With HSE06+D3(BJ), we obtain for Hf3ZrSe5Te3 (Cm) a calculated energy gap between occupied and unoccupied states of 0.089 eV. Calculations on the Mn_Rh^{×} defect in Rh2MnTeO8 (P2/m) (supercell size: 24 atoms) with BEEF-vdW yield a N(E) within ~0.4 eV of EF of 0.372 states/eV per atom, a spin polarization P close to the Fermi level of 25.74 %, a total magnetization of the cell of 9.458 μB and a highest spin magnetic moment among all atomic sites of 3.078 μB. Calculations on the Pb_In defect in InLa3O6 (Cmc2_1) (1 of 4 replaced) with HSE06 yield a calculated largest Eg near the Fermi energy of 1.531 eV, a calculated energy gap between occupied and unoccupied states of 1.467 eV, a total magnetization of the cell of 1 μB and a highest spin magnetic moment among all atomic sites of 0.291 μB. With PBEsol, we obtain for Mg4La2IrRh (Amm2) a N(E) within ~0.4 eV of EF of 0.640 states/eV per atom.